DFT results

Calculations on the gas-phase reaction Al(N(CH3)2)2(hfac) → AlH(N(CH3)2)(hfac) + CH3NCH2 (hfac: hexafluoroacetylacetonate) with r2SCAN+rVV10//PBE0-D3(BJ) (remark: the same calculation in ωB97M-V missed its lab check on main-group barriers) yield an Eyring activation enthalpy at 298 K (single step) of 208.6 kJ mol⁻¹.
Calculations on the reaction BH* → B* + H* on W(110) with harmonic transition-state theory on RPBE//rev-vdW-DF2 yield a log10 of the forward rate constant in s⁻¹ at 200 °C of 7.0, a log10 of the forward rate constant in s⁻¹ at 300 °C of 8.0, a log10 of the forward rate constant in s⁻¹ at 400 °C of 8.7 and a common logarithm of the rate constant of the back reaction in s⁻¹ per site, at 300 °C and unit coverages of 8.6.
Calculations on In on Hf's site next to N on O's site in monoclinic HfO2 (P21/c) (charge +3, at a 3-fold site of O, C1 symmetry, local vibrational mode: the highest of 2) with HSE06 at r2SCAN's lattice (remark: its lab check passed, but had no case like this) yield a ν<sub>harm</sub> of 1192 1/cm.
Calculations on CH<sub>3</sub>F(ads) on Si-terminated MoSi<sub>2</sub>(112), tetragonal phase with RPBE//rev-vdW-DF2 (remark: the same calculation in rev-vdW-DF2 missed its lab check) yield a ΔE<sub>ads</sub> (negative for stable adsorption) of 0.07 eV and a formation energy (gas-phase references: CH<sub>4</sub>, HF, H<sub>2</sub>) of 1.28 eV.
With ωB97M-V//ωB97X-D3(BJ), we obtain for the electron-attachment-induced cleavage of vapor-phase RuCl3(NH2) into neutral RuCl2(NH2) and the atomic chlorine anion (remark: not checked against measurements) a 0 K thermochemical limit for the reaction of -1.01 eV.
With RPBE//r2SCAN+rVV10, we obtain for the reaction SiMe3Cl → SiMe3* + Cl* (dissociative adsorption) on unpassivated TiN(100) surface (lateral cell area of 1.16 nm²) (remark: r2SCAN+rVV10 missed its lab check on barriers; its electronic state is in doubt) an activation barrier from the adsorbed state of 1.03 eV, a TS energy vs. separated reactants of 1.40 eV, a barrier for the reverse reaction of 0.95 eV and a max(E<sub>j</sub> − E<sub>i</sub>) over all states i and later states j of the reaction path of 1.40 eV.
Calculations on SiH3(NMe2) adsorbed on fluorinated β-Ga2O3(010), with 2.9 terminal F and 8.7 bridging F per nm² (coverage 0.73 per nm², intact) with r2SCAN+rVV10 (remark: not checked against measurements; the surface is metastable, as it has a lower form) yield a binding energy to the surface (negative if bound) of -1.80 eV.
Calculations on regular In-O bonding site near the all-amorphous interface of Al<sub>2</sub>O<sub>3</sub> on InGaZnO<sub>4</sub> (2.0 Å into the amorphous InGaZnO4 from interface 1, total charge 0, reaction: In-O + H2 → In-H + H-O) with RPBE (remark: one path at one site in one model; the bonds that change differ from those named; not checked against measurements) yield a relative energy of the initial state (zero: separated neutral site and H<sub>2</sub> gas molecule) of 0.66 eV, a saddle-point energy relative to the neutral site and H<sub>2</sub> at infinite separation of 1.43 eV and a final-state energy, E<sub>FS</sub>, with the bare neutral site and H<sub>2</sub> in the gas phase as the energy zero of 0.22 eV.
Calculations on MoCl<sub>3</sub>(ads) → MoCl<sub>2</sub>(ads) + Cl(ads) on the Mo(111) surface with optB88-vdW//rev-vdW-DF2 (remark: this method puts whole depositions too far uphill) yield a reaction energy with each species adsorbed separately of -0.18 eV.
With r2SCAN meta-GGA, we obtain for Cu self-diffusion along the Σ5 (001) twist grain boundary in fcc Cu (remark: this method missed its lab check) an E<sub>m</sub> of the Cu vacancy along [310] of 0.20 eV, an E<sub>m</sub> of the Cu vacancy along [-130] of 0.22 eV, a Cu self-interstitial migration energy along [310] of 0.19 eV and a Cu self-interstitial migration energy along [-130] of 0.19 eV.
Calculations on the reaction Si-CH3 + H2 → Si-H + CH4 of one molecule with one Si-CH3 bond in organosilicate glass (SiCOH) with two methyl groups to three Si (modelled as Si27C18O45H54) (at one 1.83 Å bond picked for a low transition state, with the attacked Si bonded to 3 O and 1 C, and the leaving C to 3 H and 1 Si at angles of 110°, 111° and 113° to the bond) with transition-state theory on r2SCAN+rVV10 (remark: not checked against measurements; the glass is a bond-switching model; other bonds change too; no tunnelling or back reaction) yield a common logarithm of the preexponential factor A in s⁻¹ (T = 900 °C, zero-point contribution included) of 10.1.
Calculations on the reaction Ta(N(CH3)2)5(g) + 3 Al(C2H5)3(g) → Al3Ta(s) + 5 CH3NCH2(g) + 9/2 C2H4(g) + 9/2 C2H6(g) + 5/2 H2(g) with r2SCAN+rVV10//rev-vdW-DF2 (remark: this method missed its lab check, putting depositions too far uphill) yield a ΔE<sub>rxn</sub> (electronic) of 7.08 eV, a reaction free energy ΔG(T = 200 °C, p<sub>i</sub> = 1 bar for each gas) of -2.14 eV, a reaction free energy ΔG(T = 300 °C, p<sub>i</sub> = 1 bar for each gas) of -3.83 eV and a reaction free energy ΔG(T = 400 °C, p<sub>i</sub> = 1 bar for each gas) of -5.50 eV.
With ωB97M-V//ωB97X-D3(BJ), we obtain for gaseous Mo(OMe)⁺ (cation of: methoxomolybdenum) a multiplicity of the most stable spin state of 5.
With ωB97M-V//ωB97X-D3(BJ), we obtain for the gas-phase unimolecular decomposition of the ZnH(OH) cation to Zn(OH) + H⁺ (remark: not checked against measurements) a ΔE<sub>diss</sub>(0 K) of 6.34 eV.
Calculations on a tungsten interstitial defect in zircon-type O<sub>4</sub>SiZr with HSE06 hybrid DFT (remark: a lower state may be missing; the carriers may be the host's own; a charge may not be stable; this method missed its lab check) yield a lowest stable charge state of -4 e.
Calculations on a lattice vacancy in cubic diamond (C) (spin magnetic moments of 2 and 3 μB in charge states 0 and -1, respectively, metastable in charge state 0) with DD-r2SCAN (remark: such values missed their lab check) yield an E(q = 0, R<sub>eq</sub> of q = -1) − E(q = 0, R<sub>eq</sub> of q = 0) of 0.12 eV, a dimensionless Huang–Rhys coupling constant S for the defect relaxing in charge state 0 from its charge -1 geometry of 1.4, an effective vibrational quantum ħΩ at charge 0 along the generalized coordinate Q between charge states 0 and -1 of 81 meV, an E(q = -1, R<sub>eq</sub> of q = 0) − E(q = -1, R<sub>eq</sub> of q = -1) of 0.11 eV, a dimensionless Huang–Rhys coupling constant S for the defect relaxing in charge state -1 from its charge 0 geometry of 1.4 and an effective vibrational quantum ħΩ at charge -1 along the generalized coordinate Q between charge states 0 and -1 of 78 meV.